Calculated properties

NiCuSrAs2 (No. 119)
functional: PBEsol
volume: 17.6 Å³/atom